Task: estimate the HSE06 hybrid DFT result for the Si_Al-Ge_Al complex in α-aluminium oxide (charge -1, spin 1/2, about C3 symmetry, nucleus: Al with 6 O at 1.84 to 2.01 Å, 4.47 Å from the atom with the most spin, mean of 3 alike) (remark: this charge is never the stable one; the isotropic part lacks core polarization).
Answer: isotropic ²⁷Al HFCC 5.32 MHz and ²⁷Al anisotropic hyperfine constant b (A∥ = a + 2b) 0.57 MHz

Q: What does DD-PBE0 on HSE06 geometries give for the Y_Hf defect in ferroelectric orthorhombic hafnium dioxide (charge +1, spin 1, about C1 symmetry, nucleus: Hf with 7 O at 2.05 to 2.21 Å, 4.2 Å from the atom with the most spin) (remark: a lower, rearranged state exists; the defect's images may have set the spin's place; the electron may be partly the host's own; the isotropic part lacks core polarization)?
A: The isotropic component of the ¹⁷⁷Hf hyperfine tensor is -10.9 MHz and the ¹⁷⁷Hf anisotropic hyperfine parameter b (A∥ = a + 2b) is 0.34 MHz.